Task: estimate the PBE result for Al substituting for Si (site 8 of 8) in Hf3Ti5Si8 (space group Pm) (6.25% Al).
Answer: electronic density of states near the Fermi level (within about 0.4 eV) 0.376 states/eV per atom

Q: What does LDA give for WSnSe4 (space group Imma)?
A: The electronic density of states near the Fermi level (within about 0.4 eV) is 0.451 states/eV per atom.

Q: What does LAK give for an antimony substitutional on tantalum in NNbTa (space group P31m, #157) (Sb doping level: 16.7%)?
A: The electronic density of states near the Fermi level (within about 0.4 eV) is 0.345 states/eV per atom.

Q: What does r2SCAN give for a tin substitutional on silicon (8-fold site) in Ca5Si3 (space group Fmmm, #69) (substitution level 1/12) (remark: doubtful)?
A: The electronic density of states near the Fermi level (within about 0.4 eV) is 0.302 states/eV per atom.

Task: estimate the r2SCAN result for CN2Nb2Ta (space group Immm, #71).
Answer: electronic density of states near the Fermi level (within about 0.4 eV) 0.407 states/eV per atom

Task: estimate the PBEsol result for AsBiHf3PRu3 (space group P-6, #174).
Answer: electronic density of states near the Fermi level (within about 0.4 eV) 0.492 states/eV per atom and enthalpy of mixing ΔH_mix from the P3 end members Hf3Ru3BiAs2 and Hf3Ru3BiP2 -10.16 meV per atom

Task: estimate the PBE+D3(BJ) result for 1T-Se2Ta (space group P-3m1, #164).
Answer: electronic density of states near the Fermi level (within about 0.4 eV) 0.468 states/eV per atom

Task: estimate the r2SCAN result for CdScSn (space group P-62m, #189).
Answer: electronic density of states near the Fermi level (within about 0.4 eV) 0.732 states/eV per atom

Q: What does PBE give for CsCl-type OsTi?
A: The electronic density of states near the Fermi level (within about 0.4 eV) is 0.220 states/eV per atom.

Task: estimate the PBE result for a hydrogen substitutional on oxygen in CIn2O (space group P3m1, #156) (substitution level 1/9).
Answer: electronic density of states near the Fermi level (within about 0.4 eV) 0.203 states/eV per atom

Q: What does PBEsol give for C2SiW (space group P6_3mc, #186)?
A: The electronic density of states near the Fermi level (within about 0.4 eV) is 0.400 states/eV per atom.

Q: What does r2SCAN give for a neutral chlorine-site vacancy (next to 1 Ge and 1 Hg) in Cl6Cs2GeHg (space group Amm2, #38) (30-atom supercell)?
A: The electronic density of states near the Fermi level (within about 0.4 eV) is 0.052 states/eV per atom.